Simulation summary

| compound | space group | system | experiment | method | remark | result |
|---|---|---|---|---|---|---|
| zinc-blende GaP | - | -2.25% biaxial (001) strain at constant perpendicular cell length | GaP (F-43m): electron mass = 0.25 m_e (n-type, cyclotron mass, B along [100], pulsed-field cyclotron resonance) | DFT-PBE | - | electron effective mass 0.32 m0 |
| fcc Pt | - | - | bulk modulus = 276 GPa (fcc, 298 K, annealed) | MEAM (force field) | - | bulk modulus B$_0$ 289 GPa |
| vacancy-ordered double perovskite Cl$_6$Cs$_2$Sn | - | +1% (001) biaxial strain | unstrained Cl6Cs2Sn (vacancy-ordered double perovskite, Fm-3m): band gap = 3.9 eV | DFT (LDA) | - | computed minimum direct band gap 2.467 eV |
| ZrW2 | Fd-3m | +0.5% biaxial strain in the (110) plane | - | DFT-PBE | - | DOS within ~0.2 eV of E$_F$ 0.462 states/eV per atom |
| B2 AlRu | - | external pressure of 6 GPa | - | PET-OMAD-S (machine-learned potential) | - | v$_L$ (polycrystal) 6.719 km s⁻¹; polycrystalline transverse sound velocity 3.607 km s⁻¹; Debye temperature (elastic) 512.6 K |
| cubic Au$_2$S | Pn-3m, No. 224 | - | a = 5.02 Å (Cu2O type, metastable compound), density = 11 g/cm³ (cubic, 298 K) | DFT-r2SCAN | - | lattice parameter along the a axis 5.276 angstrom; density 9.633 g cm⁻³; mean nearest-neighbour distance 2.285 angstrom; shortest S nearest-neighbour distance 2.285 angstrom; longest S bond length in the first coordination shell 2.285 angstrom |
| δ-H$_2$Ti | - | external pressure of 1.5 GPa | - | DFT-PBEsol | - | DOS within ~0.2 eV of E$_F$ 0.558 states/eV per atom; ⟨v$_F$⟩ 1.956 10⁵ m/s; single-crystal elastic constant C11 131.5 GPa; single-crystal elastic constant C12 170.2 GPa; single-crystal elastic constant C44 -15.75 GPa |
| cubic GePtZr | F-43m, No. 216 | -1% strain applied along the [110] axis | - | DFT-PBEsol | without LO-TO splitting | top zone-centre optical mode 216 1/cm |
| HfTiH4 | P4/mmm | - | - | DFT-PBEsol | - | bulk modulus B$_0$ 152 GPa |
| rock-salt SY | Fm-3m, No. 225 | +0.8% (001) biaxial strain | - | DFT-r2SCAN | - | resistivity ρ at 300 K 28.9 μΩ-cm |
| trigonal B$_2$NP | P3m1, No. 156 | +0.75% (0001) biaxial strain | - | PET-OMat-S (machine-learned potential) | - | atomic volume 8.9 Å3/atom |
| cubic AsB | - | - | Poisson's ratio = 0.22 (cubic), microindentation hardness = 19 GPa (sphalerite, approximate value), Debye temperature = 800 K (zincblende) | DFT-PBEsol | - | ν (Hill average) 0.146; empirically predicted hardness H$_V$ 19.48 GPa; v$_L$ (polycrystal) 7.700 km s⁻¹; polycrystalline transverse sound velocity 4.957 km s⁻¹; Debye temperature (elastic) 679.6 K |
| gamma-AlTi | P4/mmm, No. 123 | -1% strain applied along the [110] axis | - | DFT-PBEsol | - | atomic volume 15.7 Å3/atom |
| rock-salt SSr | Fm-3m, No. 225 | external pressure of 2 GPa | - | PET-OMat-S (machine-learned potential) | - | lattice thermal conductivity at 300 K, averaged over x, y and z 13.84 W/mK; mean phonon thermal conductivity κ$_{ph}$ at 300 K, excluding phonon-isotope scattering 13.96 W/mK |
| orthorhombic Al$_3$NP$_2$ | Cmc2$_1$, No. 36 | - | - | DFT-PBEsol | - | computed energy gap 1.81 eV |
| cubic Mo | Im-3m, No. 229 | +1% strain applied along the [111] axis | unstrained Mo (Im-3m): resistivity = 5.4 μΩ cm (298 K) | DFT-r2SCAN | - | resistivity ρ at 300 K 5.4 μΩ-cm |